DFT results

| Compound | System | Theory | Remark | Result |
|---|---|---|---|---|
| TiN(111)/orthorhombic Hf0.5Zr0.5O2/TiN(111) stack with 5.6 additional O atoms per nm² | Hf atom (bonded to 1 N at 2.01 Å and 6 O at 2.10 to 2.38 Å; bonded to the added N; 2.9 Å into the orthorhombic Hf0.5Zr0.5O2 from the electrode's outer plane that the polarization points towards) at N on O's site (4.0 Å into the orthorhombic Hf0.5Zr0.5O2 from the electrode's outer plane that the polarization points towards) in a stack | LAK ΔSCF on r²SCAN geometries | atoms' shifts narrowly missed their lab check; one small model of the interface; the oxide has a head-to-head domain wall; a final state screened by an electron from the metal, up to 1 eV under the poorly screened one; the oxide's binding energies are probably too high | Fermi-referenced Hf 4f binding energy of the solid minus the vacuum-referenced value for HfF4 gas -8.08 eV |
| CoSi2(001)/Pca2_1-Hf0.5Zr0.5O2(001)/CoSi2(001) junction in short circuit with Si termination of both electrodes | 8 cation planes thick, ordered alloy, fluorite-type CoSi2 strained to fit the film, abrupt single-domain model, polarization counted from cubic fluorite, with 1/2 O added and 1/2 H added for each outermost cation at its top interface, polarized toward the top interface | PBEsol with a finer k-mesh on r²SCAN+rVV10 geometries | the same calculation in HSE06 missed its lab check; the electrode is strained by up to 5.1%; an electrode reconstructed; electrons in the film probably pin an interface's barrier | n-type Schottky barrier with polarisation pointing away from the interface 1.13 eV; Φn (P pointing toward the interface) 0.35 eV; p-type Schottky barrier with polarisation pointing away from the interface 2.88 eV; EF − EV at the interface that the polarisation points towards 3.66 eV |